migration of Ni atoms through the bulk copper lattice | r2SCAN (remark: this method missed its lab check) | activation energy for migration of the Ni–vacancy pair on Cu sites: 1.14 eV